Calculated properties

When Na2PtSe2 in Cmc2_1 (at T = 300 K) is calculated with r2SCAN, the percentage ratio of third-order to harmonic forces under classical thermal sampling is 23, the 4ph percentage of the scattering rate of heat-carrying modes is 16 and the coherence contribution to lattice thermal conductivity in percent is 8.
When beta-B2O3 (at T = 600 K) is calculated with r2SCAN, the percentage ratio of third-order to harmonic forces under classical thermal sampling is 14, the 4ph percentage of the scattering rate of heat-carrying modes is 5 and the coherence contribution to lattice thermal conductivity in percent is 2.
When AlSe3Si in P-31m (at T = 600 K) is calculated with r2SCAN+rVV10, the percentage ratio of third-order to harmonic forces under classical thermal sampling is 21, the 4ph percentage of the scattering rate of heat-carrying modes is 8 and the coherence contribution to lattice thermal conductivity in percent is 7.
When AsNSr3 in Pnma (at T = 300 K) is calculated with r2SCAN+rVV10, the percentage ratio of third-order to harmonic forces under classical thermal sampling is 18, the 4ph percentage of the scattering rate of heat-carrying modes is 11 and the coherence contribution to lattice thermal conductivity in percent is 19.
We ran r2SCAN on SV in Cmcm (at T = 600 K) and found that its percentage ratio of third-order to harmonic forces under classical thermal sampling is 23, its 4ph percentage of the scattering rate of heat-carrying modes is 11 and its coherence contribution to lattice thermal conductivity in percent is 2.
We ran r2SCAN+U on BiNiSbO6 in P42nm (at 300 K) and found that its percentage ratio of third-order to harmonic forces under classical thermal sampling is 14, its 4ph percentage of the scattering rate of heat-carrying modes is 4 and its coherence contribution to lattice thermal conductivity in percent is 2.
When HfMgMnSe4 in Imma (at T = 300 K) is calculated with r2SCAN, the percentage ratio of third-order to harmonic forces under classical thermal sampling is 21, the 4ph percentage of the scattering rate of heat-carrying modes is 11 and the coherence contribution to lattice thermal conductivity in percent is 11.
We ran r2SCAN+rVV10 on Ag2InAlTe4 in I-4 (at 300 K) and found that its percentage ratio of third-order to harmonic forces under classical thermal sampling is 22, its 4ph percentage of the scattering rate of heat-carrying modes is 28 and its coherence contribution to lattice thermal conductivity in percent is 5.
We ran r2SCAN on Ba3Al10TiO20 in C2/m (at 600 K) and found that its percentage ratio of third-order to harmonic forces under classical thermal sampling is 20, its 4ph percentage of the scattering rate of heat-carrying modes is 12 and its coherence contribution to lattice thermal conductivity in percent is 36.
When Co3CrMg2S8 in R-3m (at T = 300 K) is calculated with r2SCAN, the percentage ratio of third-order to harmonic forces under classical thermal sampling is 15, the 4ph percentage of the scattering rate of heat-carrying modes is 4 and the coherence contribution to lattice thermal conductivity in percent is 1.
We ran r2SCAN+U on Ba5Mn4O21Sm8 in I4/m (at T = 600 K) and found that its percentage ratio of third-order to harmonic forces under classical thermal sampling is 21, its 4ph percentage of the scattering rate of heat-carrying modes is 22 and its coherence contribution to lattice thermal conductivity in percent is 48.
When As4In2SnZn in I-42m (at T = 600 K) is calculated with r2SCAN+rVV10, the percentage ratio of third-order to harmonic forces under classical thermal sampling is 25, the 4ph percentage of the scattering rate of heat-carrying modes is 25 and the coherence contribution to lattice thermal conductivity in percent is 2.
We ran r2SCAN on BaYAgS3 in Cmcm (at 600 K) and found that its percentage ratio of third-order to harmonic forces under classical thermal sampling is 29, its 4ph percentage of the scattering rate of heat-carrying modes is 21 and its coherence contribution to lattice thermal conductivity in percent is 17.
When Ge3Ta5 in I4/mcm (at T = 600 K) is calculated with r2SCAN, the percentage ratio of third-order to harmonic forces under classical thermal sampling is 16, the 4ph percentage of the scattering rate of heat-carrying modes is 7 and the coherence contribution to lattice thermal conductivity in percent is 4.
When As4MgSi2Zn in I-4 (at T = 300 K) is calculated with r2SCAN, the percentage ratio of third-order to harmonic forces under classical thermal sampling is 17, the 4ph percentage of the scattering rate of heat-carrying modes is 10 and the coherence contribution to lattice thermal conductivity in percent is 0.00.
When Mg2O5Te in C2/c (at T = 300 K) is calculated with r2SCAN, the percentage ratio of third-order to harmonic forces under classical thermal sampling is 13, the 4ph percentage of the scattering rate of heat-carrying modes is 5 and the coherence contribution to lattice thermal conductivity in percent is 5.
When BaBi2O4 in C2/m (at T = 300 K) is calculated with r2SCAN+rVV10, the percentage ratio of third-order to harmonic forces under classical thermal sampling is 17, the 4ph percentage of the scattering rate of heat-carrying modes is 8 and the coherence contribution to lattice thermal conductivity in percent is 13.
We ran r2SCAN on NaSr2PuO6 in P21/c (at 300 K) and found that its percentage ratio of third-order to harmonic forces under classical thermal sampling is 14, its 4ph percentage of the scattering rate of heat-carrying modes is 11 and its coherence contribution to lattice thermal conductivity in percent is 11.
When MoNi3 in Pmmn (at T = 300 K) is calculated with r2SCAN, the percentage ratio of third-order to harmonic forces under classical thermal sampling is 14, the 4ph percentage of the scattering rate of heat-carrying modes is 9 and the coherence contribution to lattice thermal conductivity in percent is 2.
When ordered ZrTe0.5S1.5 in C2/m (at T = 300 K) is calculated with r2SCAN+rVV10, the percentage ratio of third-order to harmonic forces under classical thermal sampling is 17, the 4ph percentage of the scattering rate of heat-carrying modes is 6 and the coherence contribution to lattice thermal conductivity in percent is 3.
When GeRhTe3 in R-3 (at T = 300 K) is calculated with r2SCAN+rVV10, the percentage ratio of third-order to harmonic forces under classical thermal sampling is 16, the 4ph percentage of the scattering rate of heat-carrying modes is 6 and the coherence contribution to lattice thermal conductivity in percent is 1.
We ran r2SCAN+U on Mg2O3V in P-3m1 (at T = 300 K) and found that its percentage ratio of third-order to harmonic forces under classical thermal sampling is 14, its 4ph percentage of the scattering rate of heat-carrying modes is 7 and its coherence contribution to lattice thermal conductivity in percent is 1.
We ran r2SCAN on F6MgPd in P-31c (at T = 300 K) and found that its percentage ratio of third-order to harmonic forces under classical thermal sampling is 16, its 4ph percentage of the scattering rate of heat-carrying modes is 7 and its coherence contribution to lattice thermal conductivity in percent is 6.
When Fe3O8Te in P2 (at T = 300 K) is calculated with r2SCAN+U, the percentage ratio of third-order to harmonic forces under classical thermal sampling is 14, the 4ph percentage of the scattering rate of heat-carrying modes is 2 and the coherence contribution to lattice thermal conductivity in percent is 3.
When AlBiO6Te in P-31c (at T = 300 K) is calculated with r2SCAN, the percentage ratio of third-order to harmonic forces under classical thermal sampling is 12, the 4ph percentage of the scattering rate of heat-carrying modes is 6 and the coherence contribution to lattice thermal conductivity in percent is 6.
We ran r2SCAN+rVV10 on AgIn3Sb2Te2 in P-4m2 (at T = 300 K) and found that its percentage ratio of third-order to harmonic forces under classical thermal sampling is 21, its 4ph percentage of the scattering rate of heat-carrying modes is 28 and its coherence contribution to lattice thermal conductivity in percent is 3.
When Ca4NSbTe in Cmcm (at T = 300 K) is calculated with r2SCAN+rVV10, the percentage ratio of third-order to harmonic forces under classical thermal sampling is 16, the 4ph percentage of the scattering rate of heat-carrying modes is 7 and the coherence contribution to lattice thermal conductivity in percent is 5.
We ran r2SCAN on Ca5Si2N6 in C2/m (at 600 K) and found that its percentage ratio of third-order to harmonic forces under classical thermal sampling is 21, its 4ph percentage of the scattering rate of heat-carrying modes is 18 and its coherence contribution to lattice thermal conductivity in percent is 56.
We ran r2SCAN+rVV10 on AgAlIn4Te8 in P-42m (at T = 600 K) and found that its percentage ratio of third-order to harmonic forces under classical thermal sampling is 29, its 4ph percentage of the scattering rate of heat-carrying modes is 30 and its coherence contribution to lattice thermal conductivity in percent is 15.
We ran r2SCAN on LaSiP3 in P21/c (at 600 K) and found that its percentage ratio of third-order to harmonic forces under classical thermal sampling is 24, its 4ph percentage of the scattering rate of heat-carrying modes is 9 and its coherence contribution to lattice thermal conductivity in percent is 8.
We ran r2SCAN+rVV10 on La2OSe2 in Pnma (at T = 300 K) and found that its percentage ratio of third-order to harmonic forces under classical thermal sampling is 16, its 4ph percentage of the scattering rate of heat-carrying modes is 6 and its coherence contribution to lattice thermal conductivity in percent is 7.
When alpha-Cl2Hg3S2 (at T = 300 K) is calculated with r2SCAN+rVV10, the percentage ratio of third-order to harmonic forces under classical thermal sampling is 21, the 4ph percentage of the scattering rate of heat-carrying modes is 24 and the coherence contribution to lattice thermal conductivity in percent is 15.